compound & symmetry & case & theory & result \\
\hline
Mg3Zn3S4Te2 & P3m1 & As substituting for S (site 2 of 4), 1 in 12 & PET-OMat-S (machine-learned potential) & substitution energy 1.67 eV \\
Hf4CrN5 & R-3m & neutral Cr vacancy, 40-atom cell, from the pure elements & PBEsol & formation energy 0.40 eV \\
(11-20) LaYBiTe surface & R3m & 4.5 Å film & PBEsol & surface energy 0.82 J/m² \\
(11-20) AuCuGa$_2$O$_4$ surface & P-6m2 & 4.5 Å film & HISS+SOC & ionization energy 5.36 eV \\